DFT results

Compound	System	Method	Remark	Initial-state Bader charge of Mo (no core hole) [e]	Final-state Bader charge of Mo, including the core-hole charge [e]	Increase in the adsorbate's Bader electron population with the core hole (an overestimate of the charge transfer)
bare Mo(110)	Mo atom (in MoO2; bonded to 2 O, and to 4 Mo of the surface) of the adsorbed product of the step MoO2Cl* → MoO2* + Cl* (earlier: MoO2Cl2 dissociates at its bond to Cl), coverage 0.89 per nm²	r2SCAN on r2SCAN+rVV10 geometries	the product may have lower forms	0.76	0.44	1.22